formula & system & theory & remark & result \\
\hline
a 4-layer stack of WS2 in AbA BaB AbA BaB stacking & sites lettered from the bottom, anions in capitals & optB86b-vdW & not checked against measurements & in-plane lattice constant held at the single-layer value 3.168 Å; binding energy per interface between layers 25.36 meV/Å²; Δφ (electrostatic potential in vacuum, above minus below) 0.0 mV; out-of-plane polarization P_2D (positive upward) 0.000 pC/m \\
a 5-layer stack of MoS2 in AbA BcB CaC BcB CaC stacking & sites lettered from the bottom, anions in capitals & DFT (LDA) & not checked against measurements & in-plane lattice constant held at the single-layer value 3.120 Å; Δφ (electrostatic potential in vacuum, above minus below) -168.2 mV; out-of-plane polarization P_2D (positive upward) -1.489 pC/m \\
parallel-oriented BN bilayer during a lateral shift of its top layer from Ab Bc to Ab Ca stacking & at +4% biaxial strain, sites lettered from the bottom, anions in capitals & optB86b-vdW & not checked against measurements & a (fixed at the monolayer value for the given strain) 2.611 Å; change in the potential step ΔV = V(vacuum above) − V(vacuum below) -341.7 mV; out-of-plane 2D switchable polarisation (magnitude of ΔPz/2) 1.513 pC/m; C11 (2D, monolayer) 220.9 N/m; C12 (2D, monolayer) 25.2 N/m \\
parallel-aligned WSe2 bilayer undergoing in-plane interlayer translation from AbA BcB to AbA CaC registry & at +1% biaxial strain, sites lettered from the bottom, anions in capitals & DFT (LDA) & not checked against measurements & a (fixed at the monolayer value for the given strain) 3.285 Å; change in the potential step ΔV = V(vacuum above) − V(vacuum below) 144.5 mV; out-of-plane 2D switchable polarisation (magnitude of ΔPz/2) 0.640 pC/m; E_barrier for interlayer sliding 19.53 meV per unit cell; interlayer slip barrier per unit interface area 2.090 meV/Å²; maximum interfacial shear stress between the sliding layers 564 MPa \\